M06 run on Rb₂Sr₂AsSb in P4mm finished: calculated Eg = 2.13 eV
vdW-DF3-opt2 run on NbH in Cccm finished: calculated Eg = 0.00 eV
HSE12 run on L12 Ni3Co in Pm-3m finished: calculated Eg = 0.00 eV
vdW-DF-cx run on Cu₂InGa in P4/mmm, with the lattice vectors of Ir₂InGa finished: calculated Eg = 0.00 eV
hybrid DFT (HSE06) run on Zn₃Mg in P6₃/mmc finished: calculated Eg = 0.00 eV
HSE12 run on Pd8Ga in I4/mmm finished: calculated Eg = 0.00 eV
HSE12s run on Ti₃Ir₂NiZnAl₂ in Amm2 finished: calculated Eg = 0.00 eV
WC run on SnSi₄C₅ in I-4m2 finished: calculated Eg = 1.01 eV
hybrid DFT (HSE06) run on Sr₂CdBi₂ in Cmc2₁ finished: calculated Eg = 0.46 eV
HISS run on AuAlSSe in Pm, on the lattice of InAlSSe (remark: doubtful: a control may not isolate what it is meant to, or may not be quite as described) finished: calculated Eg = 0.00 eV
DFT (LDA) run on SnGeTe2 in Cm finished: calculated Eg = 0.23 eV
DFT (LDA) run on AuIrS₂ in R-3m finished: calculated Eg = 0.99 eV